DFT results

| compound | symmetry | case | theory | result | experimental value |
|---|---|---|---|---|---|
| beta-Sn (101) | I4<sub>1</sub>/amd | 11.3 Å film | LDA | E<sub>surf</sub> 0.55 J/m2 | Sn (I41/amd): mean surface energy 0.68 J/m² (polycrystal) |
| CsI | Fm-3m | (001) surface, 15.6 Å film | r²SCAN | ionization potential (IP) 5.67 eV | CsI (Pm-3m): ionisation energy 6.45 eV (photoelectric threshold) |